First-principles data

At the r2SCAN+rVV10 level, V4CoRu3 (space group Im-3m) shows a formation energy of -0.28 eV atom⁻¹.
According to SCAN+rVV10, an antimony-on-tellurium substitution (Sb_Te) (site 2 of 4) in trigonal ordered Hf₀.₈Zr₀.₂Se₁.₂Te₀.₈ (space group No. 156) (1 of 12 replaced) has an electronic density of states near the Fermi level (within about 0.4 eV) of 0.204 states/eV per atom.